Calculated properties

We ran r2SCAN+rVV10 on P21/c HfO₂ with 6.25% of the cations replaced by Gd, charge-balanced by O vacancies at 1.56% site concentration (in-plane cell vectors of the polar phase's (001) plane scaled by -3% biaxial strain, own orientation of lowest energy, one special quasi-random Hf₃₀Gd₂O₆₃ cell) and found that its average effective coordination number of Gd is 6.7, its average bond length of Gd is 2.258 Å, its average effective coordination number of Hf is 6.5, its average bond length of Hf is 2.095 Å, its average effective coordination number of O is 3.3 and its average bond length of O is 2.102 Å. When monoclinic (P21/c) HfO₂ where Gd and Ce occupy 6.25% and 3.12% of the cation sites and compensating vacancies occupy 1.56% of the O sites (relaxed lattice parameters and positions (zero stress), one Hf₂₉Gd₂CeO₆₃ SQS, no configurational averaging) is calculated with r2SCAN+rVV10, the average effective coordination number of Gd is 6.7, the average bond length of Gd is 2.291 Å, the average effective coordination number of Hf is 6.6, the average bond length of Hf is 2.126 Å, the average effective coordination number of Ce is 6.0 and the average bond length of Ce is 2.248 Å. When vacancy-compensated Gd-doped Pca2₁ ZrO₂, Gd on 6.25% of cation sites and vacancies on 1.56% of O sites (relaxed lattice parameters and positions (zero stress), one Zr₃₀Gd₂O₆₃ SQS, no configurational averaging) is calculated with r2SCAN+rVV10, the average effective coordination number of Gd is 6.9, the average bond length of Gd is 2.323 Å, the average effective coordination number of Zr is 6.6, the average bond length of Zr is 2.143 Å, the average effective coordination number of O is 3.4 and the average bond length of O is 2.148 Å. We ran r2SCAN+rVV10 on polar orthorhombic (Pca21) Hf0.5Zr0.5O2 with Gd on 18.8% of the cation sites and compensating vacancies on 4.69% of the O sites (stress-free, one quasi-random Hf13Zr13Gd6O61 cell) (remark: the polar phase is strongly distorted; a more distorted form of the stress-free polar phase is lower) and found that its average effective coordination number of Gd is 6.7, its average bond length of Gd is 2.315 Å, its average effective coordination number of Hf is 6.5, its average bond length of Hf is 2.124 Å, its average effective coordination number of Zr is 6.3 and its average bond length of Zr is 2.136 Å.